{"formula": "SiBCN glass (H atomic fraction 8%, model stoichiometry Si₂₈B₂₄N₅₄C₈H₁₀)", "case": "reaction Si-C + HBr → Si-Br + H-C of one molecule with one Si-C bond, at the bond with the lowest TS energy found", "xc": "rev-vdW-DF2 on r2SCAN+rVV10 geometries", "remark": "barely checked against measurements; the glass is a bond-switching model; this glass's gap and easiest reactions may be those of defects; probably about 0.2 eV too low, to judge by coupled cluster on molecules; the molecule may have easier ways to react", "activation barrier ΔE‡ referenced to the molecule's most stable precursor state at the bond [eV]": 1.68}
{"formula": "dried a-SiO₂ with strained, exposed Si atoms and 1.4 free OH groups per nm²", "case": "C atom (bonded to 2 H, O and C) of intact adsorbed BuOH, coverage = 0.69/nm2", "xc": "r2SCAN on r2SCAN+rVV10 geometries", "remark": "one small patch, and a learned potential made the glass; the surface is metastable, as it has a lower form", "ground-state q_Bader(C) [e]": 0.38, "Bader charge on C in the core-hole state, including the charge of the hole [e]": -0.58, "Bader electron gain ΔN of the adsorbate in response to core ionization (overestimates the transferred charge)": 0.12}